| Crystal | Space group | Case | Theory | Result |
|---|---|---|---|---|
| In3Sc6Zr | #11 | - | DFT-r2SCAN | calculated band gap 0.0 eV |
| RaSrCuO3 | C2/m | - | DFT-r2SCAN | nearest neighbours (Cu–O) 1.93 Å; nearest neighbours (Sr–O) 2.52 Å; nearest neighbours (Ra–O) 2.69 Å |
| HoPdSn | #189 | - | DFT-r2SCAN | interband ε2 (0.5 eV) 17; interband ε2 (0.75 eV) 8.4; interband ε2 (1 eV) 19; interband ε2 (1.25 eV) 33; interband ε2 (1.5 eV) 36; interband ε2 (2 eV) 16 |
| In4SbSe3 | #139 | Sb-121 Mossbauer data | r2SCAN+rVV10 | isomer shift against InSb (Sb) -0.33 mm/s; quadrupole coupling (Sb) -0.70 mm/s |